Crystal  Space group  Case  Method  Remark  Result
M-type LuTaO₄  C2/c  Re_Lu defect, 25% Re doping  B1WC  -  calculated largest spacing between adjacent energy levels near the Fermi level 2.351 eV; calculated energy of the lowest unoccupied state relative to the highest occupied state 1.472 eV; net spin magnetic moment per cell 2 μB; largest local spin magnetic moment μ_spin 1.746 μB
(010) Na₂HOBr surface  P2₁/m  3.7 Å slab  HSE  -  VBM depth below vacuum 6.85 eV
(100) Sr₂Ni₃ surface  Immm  8.4 Å slab  r²SCAN  -  density of states N(E) averaged over approximately E_F ± 0.2 eV 1.113 states/eV per atom
LaNb2Al4  I4/mmm  Ta substituting for Nb, 1 in 8  r²SCAN+SOC  -  substitution energy E_sub 0.19 eV
Ni2B  I4/mcm  Cd substituting for Ni, 1 in 16  GGA-PBEsol  -  density of states N(E) averaged over approximately E_F ± 0.4 eV 0.595 states/eV per atom
Hf₂GaAl₃  R3̄m  -  HSE  -  density of states N(E) averaged over approximately E_F ± 0.4 eV 0.251 states/eV per atom
Ta₃Nb₃Pt₂  R32  V_Nb⁰ defect, 32-atom cell, chemical potentials of the pure elements  r²SCAN  -  E_f 2.40 eV
Ir₃PtAl₄  P4/mmm  V_Pt⁰ defect, calculated in a cell of 32 atoms  r²SCAN  -  mean radial displacement of the defect's first coordination shell (positive outward) -0.033 Å; greatest distance moved by any host atom 0.058 Å
Ta2Rh3  Fdd2  -  r²SCAN  -  average volume per atom 15.4 Å^3/atom
K2TaNbO6  Cm  Mo substituting for Ta, 1 in 4  GGA-PBEsol  doubtful  net spin magnetic moment per cell 0.297 μB; largest local spin magnetic moment μ_spin 0.089 μB
(110) Ga₇Al₃ surface  C2/m  11.5 Å slab  GGA-PBEsol  -  density of states N(E) averaged over approximately E_F ± 0.2 eV 0.375 states/eV per atom
Cu2O3  Fdd2  -  SevenNet-l3i5 (machine-learned potential)  -  formation energy per atom -0.41 eV per atom
MgOsO₄  Cmmm  -  r²SCAN+D3(BJ)  -  m_e* 4.01 m₀
SrCoNiP2  I-4m2  (100) surface, 3.8 Å film  HSEsol  doubtful  electron affinity 4.50 eV
MgZn₃O₄  Pmc2₁  N_O defect (site 1 of 4), 6.25% N doping  GGA-PBEsol  -  net spin magnetic moment per cell 1 μB; largest local spin magnetic moment μ_spin 0.477 μB
Sr₄RuFeO₈  Cmmm  Srᵢ⁰ defect, calculated in a cell of 28 atoms  r²SCAN  -  density of states N(E) averaged over approximately E_F ± 0.4 eV 0.158 states/eV per atom; spin polarization ratio near the Fermi energy -97.99 %; net spin magnetic moment per cell 14 μB; largest local spin magnetic moment μ_spin 3.850 μB